{"formula": "SrPdAs", "sg": "P63/mmc", "case": "(11-20) surface, 8.5 Å film", "xc": "hybrid DFT (HSE06)", "DOS within ~0.2 eV of EF [states/eV per atom]": 0.342}
{"formula": "Ga₇P₃As₂Sb₂", "sg": "Cm, No. 8", "case": "neutral gallium vacancy (V_Ga) (next to 4 Sb), 42-atom host supercell", "xc": "DFT (r2SCAN)", "remark": "doubtful", "net μ_spin per cell [μ_B]": 0.111, "maximum local spin moment [μ_B]": 0.030}
{"formula": "Co₄Al₂SiGe₃", "sg": "Cm, No. 8", "xc": "DFT (r2SCAN)", "mean Si–neighbor distance (11 nearest neighbors) [Å]": 2.582, "mean Ge–neighbor distance (11 nearest neighbors) [Å]": 2.613}
{"formula": "Ga₅AlP₅Sb", "sg": "Pmm2, No. 25", "case": "neutral phosphorus vacancy (V_P) (site 4 of 5), 24-atom supercell, elemental reference states", "xc": "PET-OMat-S (machine-learned potential)", "E_form [eV]": 2.5}
{"formula": "SrRhPdP₂", "sg": "I-4m2, No. 119", "case": "(1 0 0) surface plane, 6.2 Å thick", "xc": "DFT-PBEsol", "electron work function [eV]": 3.8}
{"formula": "TiMo4S8Se2", "case": "neutral Ti-on-Mo antisite (site 2 of 4) in a sheet, 30-atom cell", "xc": "DFT (r2SCAN)", "remark": "doubtful", "electron work function [eV]": 5.6}
{"formula": "fluorite-type CoSi2", "sg": "Fm-3m", "case": "Cr substituting for Si, 1 in 16", "xc": "DFT-PBEsol", "ΔE_sub [eV]": 0.9}
{"formula": "BaSr₂Nb₂O₈", "sg": "R3m, No. 160", "xc": "DFT (LDA)", "remark": "doubtful: it includes the strain energy of another functional's geometry", "formation energy referenced to the R-3m phases of Ba₃Nb₂O₈ and Sr₃Nb₂O₈ [meV atom⁻¹]": 20.45}